When electrons in SrAg2O2 (space group I41/amd) is calculated with HSE06+SOC, the S (600 K, doping 1e+18 cm⁻³) is -589 uV/K, the S (600 K, doping 1e+19 cm⁻³) is -391 uV/K, the S (600 K, doping 1e+20 cm⁻³) is -199 uV/K and the S (600 K, doping 1e+21 cm⁻³) is -59 uV/K.